Calculations on ordered Si2.5Ge0.5N4 (Pm) ((001) in-plane biaxial strain of +2%) with PBE yield an effective mass of electrons of 0.45 m_e.
With LDA, we obtain for In2SbBr (P-6m2) a volume per atom of 31 Å³ per atom.
With PBEsol, we obtain for InGaAsSb (Pmm2) ((001) in-plane biaxial strain of -1.5%) a distance from arsenic to the furthest atom in its first coordination sphere of 2.627 Å and a strain perpendicular to the (001) plane of 1.530 %.
With PBEsol, we obtain for ordered Mg0.5Zn0.5Se (Cm) a m_h* (harmonic average over directions) of 0.364 m_e.
With optB86b-vdW, we obtain for CrFeNiCu (P4mm) a theoretical band gap E_g of 0.0 eV.
Calculations on orthorhombic BaTiO3 (under uniaxial strain of +3% in the [010] direction) with SevenNet-0 (machine-learned potential) yield an E(ε) − E(0) of 4.587 meV atom⁻¹ and a uniaxial stress (+ tensile, − compressive) of 3.380 GPa.
With PET-MAD-S 1.6 (machine-learned potential), we obtain for GeBiSbS4 (R3m) (remark: doubtful: it includes the strain energy of another functional's geometry) a formation enthalpy of -0.3 eV per atom.
With SevenNet-l3i5 (machine-learned potential), we obtain for Cs2SBr3I3 (R3m) a single-crystal elastic constant C44 of 2.74 GPa, a ν_H of 0.362, a longitudinal wave velocity of the polycrystalline aggregate of 1.774 km/s, a speed of sound (shear waves, polycrystal) of 0.825 km/s and an elastic Debye temperature θ_D of 79.08 K.